Computed values

Sc2RuCo (#123) | r²SCAN | DOS within ~0.2 eV of EF 0.474 states/eV per atom
Sr3BeN2O(110) surface (#123), 13.2 Å film | HSE06 | calculated direct band gap 1.852 eV
Ni5CuAu3 (#44) | MACE-MPA-0 (machine-learned potential) | formation energy 0.1 eV/atom
Nb2MnRu3 (#123) | MS-PBEl | DOS within ~0.4 eV of EF 0.619 states/eV per atom | degree of spin polarisation around EF 9.61 % | maximum local spin moment 3.822 μB
LaFeSi2 (#63), Al-for-Si substitution (Al_Si) (5-fold site), 1 in 16 | PBEsol | DOS within ~0.4 eV of EF 0.660 states/eV per atom
PbCdSnS3 (P3m1) | r²SCAN | calculated largest gap near EF 0.658 eV | calculated energy gap between occupied and unoccupied states 0.658 eV
potassium hexafluoronickelate(IV) (#225), (110) facet, 5.7 Å film | r2SCAN+rVV10 | valence band maximum below the vacuum level 8.6 eV
Ba8Au2P (#12) | r²SCAN | cell length a 14.10 Å | unit-cell edge length b 10.21 Å | unit-cell edge length c 8.053 Å | ρ 4.590 g/cc | average nearest-neighbor distance ⟨dNN⟩ 3.192 Å | interaxial angle β in the conventional cell 108.1 deg
Ba2Pt3PdGa4 (#21) | optB88-vdW | DOS within ~0.4 eV of EF 0.530 states/eV per atom
Y3AsS2 (P-3m1), (11-20) surface, 3.9 Å film | LDA | work function Φ 3.2 eV
TbHO2(010) surface (#11), 3.6 Å film | HSEsol | electron affinity χ 1.1 eV
magnesium tungstate (#15) | PET-OMat-S+D3(BJ) (machine-learned potential) | shear modulus (VRH average) 42.34 GPa | polycrystalline Young's modulus (Hill) 101.6 GPa | Poisson's ratio (Voigt–Reuss–Hill average) 0.200
Al3N2As (I-4m2), under -0.75% of biaxial strain in the (001) plane (on the ordered crystal's own axes) | optPBE-vdW | DOS within ~0.4 eV of EF 0.125 states/eV per atom
Pd2In3 (P-3m1), Ni substituting for In (6-fold site), 1 in 18 | r²SCAN | DOS within ~0.4 eV of EF 0.414 states/eV per atom
RuRhNi2Al4 (#123), Ag-for-Ru substitution (Ag_Ru), 1 in 4 | TM | DOS within ~0.4 eV of EF 0.454 states/eV per atom
WTlOBr4 (#12), neutral Br vacancy (V_Br) (site 2 of 2), 28-atom cell, from the pure elements | PBEsol (remark: doubtful: it includes the strain energy of another functional's geometry) | formation enthalpy 2.4 eV
CuTi2O5 (#15) | PBEsol | maximum local spin moment 0.512 μB
MoCo3Si5 (#119), Ni-for-Co substitution (Ni_Co) (next to 8 Si), 1 in 12 | PBEsol | substitution energy 0.1 eV
CaPdO3 (#182), neutral Pd vacancy (V_Pd), 30-atom cell | DD-r2SCANH | calculated largest gap near EF 0.946 eV | calculated energy gap between occupied and unoccupied states 0.000 eV | net magnetic moment of the simulation cell (spin only) 4 μB | maximum local spin moment 0.533 μB
AuCu2Zn (#123) | r²SCAN | DOS within ~0.4 eV of EF 0.293 states/eV per atom
SrNbNO2(100) surface (#108), 5.5 Å film | vdW-DF2 | electron affinity χ 1.8 eV
Nb3Al2 (P4/mbm), (100) surface, 17.4 Å film | PBEsol | DOS within ~0.2 eV of EF 0.636 states/eV per atom
AgZnGaS3(010) surface (#8), 3.8 Å film | HSE06 | calculated energy gap 3.3 eV
palladium | r²SCAN | DOS within ~0.2 eV of EF 2.146 states/eV per atom | average band velocity magnitude at EF 2.938 10⁵ m/s
TaPt2 (Cmcm) | r²SCAN | formation energy -0.8 eV/atom
Sc2InAl3N6 (#25), Hg-for-Al substitution (Hg_Al) (site 3 of 3), 1 in 12 | r²SCAN (remark: doubtful) | calculated largest gap near EF 0.542 eV
Ti4InSnC2(11-20) surface (#187), 7.8 Å film | PBEsol | specific surface energy 2.4 J/m2
K2SBrCl5 (#107) | PBEsol+D3(BJ) | cell volume per atom 24 Å³ per atom
SrCo2Al9 (#191), Fe-for-Co substitution (Fe_Co), 1 in 4 | PBEsol | DOS within ~0.4 eV of EF 0.272 states/eV per atom
InGaAl3Sb5 (#160), Ge-for-Sb substitution (Ge_Sb) (site 3 of 5), 1 in 20 | r²SCAN | cell length a 4.389 Å | unit-cell edge length c 54.11 Å | mean distance between the dopant and its 4 nearest neighbours 2.496 Å | change in average atomic volume -1.185 %
Zn2Sn2NAs3 (C2), P substituting for As (site 1 of 2), 1 in 12 | vdW-DF3-opt1 (remark: doubtful: the k-points may have missed a band edge, or a crossing of bands) | calculated energy gap between occupied and unoccupied states 0.052 eV
HgGaSbTe(11-20) surface (#160), 8.9 Å film | HSE06 | calculated energy gap 1.4 eV